Computed values

hydroxylated m-ZrO2(-111) slab carrying 4.5 bridging OH per nm², reaction O-H* + MoO2Cl2 → O-MoO2Cl* + HCl, cell footprint 1.33 nm², gas pressure set to 10 Pa
functional: transition-state theory on rev-vdW-DF2//r2SCAN+rVV10
remark: not checked against measurements
Arrhenius activation energy of the gaseous product's desorption step, 250 °C: 0.54 eV
250 °C desorption rate constant of the gaseous product, as log10(k/s⁻¹): 10.2

zinc-blende GaSb (F-43m), Cu on Ga's site
functional: r2SCAN+rVV10 with HSE06 band edges
remark: an unsure finite-size correction; spin-orbit coupling matters here, and is left out; less sure for a partly filled d or f shell; a charge may not be stable; this method missed its lab check
(-1/-2) defect level above the top of the valence band: 0.29 eV
(-1/-2) defect level below the bottom of the conduction band: 0.59 eV

wurtzite GaN (P63mc), interstitial Ni, charge +2, spin 1, about C3v symmetry, nucleus: Ga with 4 N at 1.93 to 2.01 Å, 3.93 Å from the atom with the most spin, mean of 3 alike
functional: HSE06
⁶⁹Ga quadrupole coupling constant: 16.9 MHz
quadrupolar asymmetry parameter ηQ: 0.05
∫(ρ↑ − ρ↓) dV over the atom's Voronoi cell: 0.006 electrons
l = 0 projected spin population in the atom's PAW sphere: 0.001 electrons
l = 1 component of the spin population in the atom's PAW sphere: 0.004 electrons
integrated d spin density inside the atomic PAW sphere: 0.001 electrons

tetragonal (P42/nmc) Hf0.5Zr0.5O2 with N on 3.12% of the anion sites and compensating vacancies on 1.56% of the O sites, stress-free, one quasi-random Hf16Zr16O61N2 cell
functional: LDA
remark: the same calculation in r2SCAN+rVV10 missed its lab check
⟨ε^S⟩, static relative permittivity: 41.3
smallest eigenvalue of the static εr tensor at zero strain change: 20.9
middle principal static relative permittivity at fixed strain: 51.0
highest principal static k value at fixed strain: 52.0

a free-standing (001) film of 6 cation layers cut from polar orthorhombic (Pca21) HfO2, polar axis c, 1×2 cell, with 2 × (OH⁻ added on the positive face and H⁺ added on the negative face), doped with 2 In for Hf and 1 O vacancy per 52 Å² cell, dopants in the middle layers
functional: r2SCAN+rVV10
remark: not checked against measurements; sensitive to the arrangement of H; the k-mesh can miss a band edge
ionisation potential at the positive polar surface: 6.68 eV
ionisation potential at the negatively polarised face: 7.06 eV
EA of the positively polarized surface: 2.53 eV
electron affinity (negative polarization face): 2.91 eV
theoretical VBM–CBM gap (counting any surface states): 4.15 eV

two-atom system of uncharged Mg and Ca in free space, lowest electronic state identified
functional: scalar-relativistic r2SCAN
E(HOMO) at a distance of 2.6 Å: -2.95 eV
E(HOMO) at a distance of 2.8 Å: -2.79 eV
E(HOMO) at a distance of 3 Å: -3.33 eV
E(HOMO) at a distance of 3.25 Å: -3.41 eV
E(HOMO) at a distance of 3.5 Å: -3.49 eV

gaseous Pt(acac)2, acac: acetylacetonato
functional: PBE0-D3(BJ)
permanent electric dipole moment: 0.00 D
highest occupied molecular orbital (HOMO) energy: -5.95 eV
theoretical energy difference between the LUMO and the HOMO: 4.65 eV
zero-point correction: 598.5 kJ/mol
standard-state entropy at 298 K: 539 J/(mol K)
harmonic ν̃ of the most intense IR band: 1628 cm⁻¹

the reaction CCCC* → 2 C2* on Ru(10-15)
functional: r2SCAN+rVV10//rev-vdW-DF2
remark: not checked against measurements
energy change of the surface reaction, each species adsorbed on its own: -1.32 eV

gas-phase dissociative electron attachment e⁻ + Nb(NtBu) → Nb + NtBu⁻
functional: CCSD(T)//ωB97X-D3(BJ)
remark: not checked against measurements; some of this molecule's thresholds have a large triples correction
reaction threshold energy from thermochemistry at 0 K: 5.21 eV

a 4-atom Sb cluster on bare TiN(100), unreacted with the surface
functional: PBEsol
remark: the same calculation in r2SCAN+rVV10 missed its lab check
energy of the heaped or upright form less the flat-lying form: 0.44 eV

gas-phase dissociation Al(iBu)Cl2 → Al(iBu)Cl + Cl
functional: ωB97M-V//ωB97X-D3(BJ)
remark: not checked against measurements
energy required to break the bond at T = 0 K: 5.18 eV

the reaction AlCpCl2* → AlCl2* + (Cp)* on Al-terminated γ-TiAl(110)
functional: harmonic transition-state theory on rev-vdW-DF2
remark: this method missed its lab check on barriers
log10(kf/s⁻¹) at 200 °C: 8.9
log10(kf/s⁻¹) at 300 °C: 9.6
log10(kf/s⁻¹) at 400 °C: 10.1
log10(k_rev/s⁻¹) at 300 °C, per site at unit coverages: 10.1
log₁₀ of the surface reaction probability per collision from the gas phase at 300 °C: 0.0

rhombohedral antimony tritelluride, Na_i
functional: HSE06
remark: a lower state may be missing; this method missed its lab check
maximum stable charge state, q_max: 1 e
lowest charge state that is stable: 0.00 e

(0001) face of β-Si3N4 bearing 6.0 NH2 and 6.0 NH per 100 Å², reaction N-SiH2(NEt2)* + N → N-SiH(NEt2)* + NH (hydrogen abstraction by a radical; following N-H* + SiH2(NEt2)2 → N-SiH2(NEt2)* + HNEt2; the grafted Si is bonded to one NH of the surface), A_cell = 1.50 nm²
functional: HSE06-D3(BJ)//r2SCAN+rVV10
remark: not checked against measurements
overall reaction energy ΔE (isolated reactants → isolated products): 0.25 eV
reaction energy from isolated reactants to adsorbed products (before desorption): -0.08 eV
desorption energy of the gas-phase product: 0.33 eV

non-crystalline InGaZnO4 formed by cooling at 3 kelvin per picosecond, Zn atom (bonded to 4 O; 3.29 Å from the defect) at an O vacancy holding two H (charge +2; as one H on metal and a hydroxyl; the missing O was bonded to 2 In, 1 Ga and 1 Zn; nearest metals Ga at 1.9 Å, Zn at 2.1 Å, In at 2.3 Å, In at 2.5 Å and Zn at 3.3 Å)
functional: LAK on r2SCAN geometries
remark: such values missed their lab check; a learned potential made the glass
⁶⁷Zn quadrupolar coupling constant C_Q: 19.3 MHz

reactant complex of the gas-phase protolysis WH2Cp2 + HI → WHCp2I + H2, 2S+1 = 1
functional: ωB97X-D3(BJ)
interatomic distance R(W-H) for the bond cleaved during the reaction: 1.71 Å
MBO(W–H) for the bond broken during the reaction: 0.83
interatomic distance R(H-I) for the bond cleaved during the reaction: 1.66 Å
MBO(H–I) for the bond broken during the reaction: 0.81
W–I distance (bond formed in the reaction): 4.23 Å
Mayer bond order of the W–I bond formed in the reaction: 0.07

electron attachment to an isolated SnCl3(OAc) molecule with dissociation into neutral SnCl3 and the OAc⁻ anion
functional: ωB97M-V//ωB97X-D3(BJ)
remark: not checked against measurements
reaction threshold energy from thermochemistry at 0 K: 0.45 eV

SiBr2I* → SiBr2* + I* on the Si-terminated Mo3Si(110) surface
functional: harmonic transition-state theory on optB88-vdW//rev-vdW-DF2
remark: the same calculation in rev-vdW-DF2 missed its lab check on barriers
log10(kf/s⁻¹) at 200 °C: 11.2
log10(kf/s⁻¹) at 300 °C: 11.4
log10(kf/s⁻¹) at 400 °C: 11.6
log10(k_rev/s⁻¹) at 300 °C, per site at unit coverages: 11.7

alpha-quartz SiO2 (P3221), interstitial Na, in the lowest form on its migration path
functional: r²SCAN
remark: not checked against measurements
Ω_rel for q = +1 with EF at the valence-band maximum: 14.2 Å^3
relaxation volume for q = +1, EF at the CBM: 29.1 Å^3

the gas-phase protolysis Ni(CH2CHCH2)2 + N2H4 → Ni(CH2CHCH2)(NH2NH) + CH3CHCH2
functional: transition-state theory with Eckart tunneling on PBE0-D3(BJ)//ωB97X-D3(BJ)
remark: the same calculation in ωB97M-V missed its lab check on rates
log₁₀[k∞(100 °C)/(cm³ molec⁻¹ s⁻¹)]: -21.5
log₁₀[k∞(200 °C)/(cm³ molec⁻¹ s⁻¹)]: -20.0
log₁₀[k∞(300 °C)/(cm³ molec⁻¹ s⁻¹)]: -18.9
log₁₀[k∞(400 °C)/(cm³ molec⁻¹ s⁻¹)]: -18.2

H at an interstitial site in amorphous Ga-Zn oxide (Ga:Zn = 1:1 at. ratio), number of atoms: 162, sample index: 1
functional: HSE06 (relaxed in HSE06)
remark: a learned potential made the glass; the activation energy is too high, to judge by measurements
macroscopic migration barrier, highest saddle on the easiest long-range path minus deepest-site energy, q = +1: 1.32 eV

SiH3Br(a) → SiH3(a) + Br(a) on Si-terminated C54-TiSi2(111) with 17.6 atoms/nm² of predeposited Si, slab cell with a surface area of 1.36 nm²
functional: harmonic transition-state theory on optB88-vdW//rev-vdW-DF2
remark: the same calculation in rev-vdW-DF2 missed its lab check on clean surfaces' barriers; the surface itself rearranges; the layer rearranges into a lower form than its reference; the layer has a lower arrangement that the search missed; counts from the reactant's rearranged layer; the search may have missed a lower arrangement of the layer
log10(kf/s⁻¹) at 200 °C: 9.1
log10(kf/s⁻¹) at 300 °C: 9.5
log10(kf/s⁻¹) at 400 °C: 9.8
log10(k_rev/s⁻¹) at 300 °C, per site at unit coverages: -6.4

Mn at the fcc Cu Σ19(331)[1-10] symmetric tilt grain boundary, areal solute density 1/1.11 nm⁻²
functional: PBEsol
remark: only its sign in r2SCAN was checked against measurements
Rice-Wang change in work of separation per solute atom, solute at its most stable site on either fracture surface (negative if embrittling): 0.20 eV

outward diffusion of N at the Ir(111) surface, the most weakly bound atom of an adsorbed layer of 10.3 N atoms/nm² (6 per cell), with the others left on the surface, from its most stable site 2.15 to 4.3 Å deep to that up to 2.15 Å deep
functional: RPBE on rescaled rev-vdW-DF2 geometries
remark: not checked against measurements
zero-point-exclusive overall barrier height: 1.23 eV